Computed values

1. Au2 Cu2 Se7 (P-1, No. 2): r2SCAN+rVV10 shifted to the HSE06 gap long-wavelength index of refraction 3.71, optical dielectric constant 13.7, real refractive index (589 nm) 3.41, birefringence Δn at long wavelengths 1.204, Δn(589 nm) 1.600, direct optical absorption onset E_onset at 1 μm⁻¹ 1.14 eV